{"compound": "orthorhombic TiRb₂O₃", "space_group": "Cmce", "method": "r2SCAN meta-GGA", "static dielectric constant": 7.8}
{"compound": "hexagonal SnGaNb₄C₂", "space_group": "P-6m2", "method": "r2SCAN meta-GGA", "electron phonon coupling lambda": 0.60, "three lowest branches share of lambda [%]": 15, "superconducting temperature [K]": 3.7, "superconducting temperature anisotropic [K]": 4.2, "superconducting temperature by McMillan's formula [K]": 4.2, "superconducting temperature by Allen and Dynes formula [K]": 4.4}
{"compound": "CuCo4GaS8", "space_group": "F-43m", "method": "r2SCAN meta-GGA", "nearest neighbours (Co–S) [Å]": 2.23, "nearest neighbours (Cu–S) [Å]": 2.29, "nearest neighbours (Ga–S) [Å]": 2.29}
{"compound": "Sr3P4O13", "space_group": "P-1", "method": "r2SCAN meta-GGA", "mean phonon frequency (Sr) [cm-1]": 128, "mean phonon frequency (P) [cm-1]": 640, "mean phonon frequency (O) [cm-1]": 511}
{"compound": "Pd5ZnSe", "space_group": "P4/mmm", "method": "HSE06+SOC", "undoped Seebeck coefficient with scattering by density of states (300 K) [μV/K]": 18, "undoped Seebeck coefficient with scattering by density of states (600 K) [μV/K]": 29, "undoped Seebeck coefficient with scattering by density of states (900 K) [μV/K]": 34}
{"compound": "K2Zn2Si8O19", "space_group": "C2", "method": "r2SCAN meta-GGA", "remark": "signs depend on the cell's orientation", "Pockels coefficient (r63) [pm/V]": -0.01, "Pockels coefficient (r41) [pm/V]": 0.00}
{"compound": "wurtzstannite HgCu₂GeS₄", "method": "r2SCAN+SOC", "remark": "The undoped crystal's own electrons and holes change the coefficient by 10 μV/K or more up to 10¹⁹ per cm³ at 600 K and up to 10²⁰ at 900 K, and the second set's often at heavier doping and lower temperature too. Those values, of which some even have their sign reversed, hang on the gap, and on giving electrons and holes the same relaxation time. r2SCAN usually makes a gap too narrow. HSE06 gives these bands a gap of 1.18 eV", "undoped Seebeck coefficient with scattering by density of states (300 K) [μV/K]": -561, "undoped Seebeck coefficient with scattering by density of states (600 K) [μV/K]": -266, "undoped Seebeck coefficient with scattering by density of states (900 K) [μV/K]": -172}
{"compound": "TiP-type HfAs", "method": "r2SCAN meta-GGA", "rms displacement at 298 K (Hf, c) [Å]": 0.063, "rms displacement at 298 K (Hf, perpendicular to c) [Å]": 0.075, "rms displacement at 298 K (As, c) [Å]": 0.069, "rms displacement at 298 K (As, perpendicular to c) [Å]": 0.066}